Computed values

When O6P2V [C2/c, #15] is calculated with DFT-HSE06, the calculated bandgap is 4.2 eV.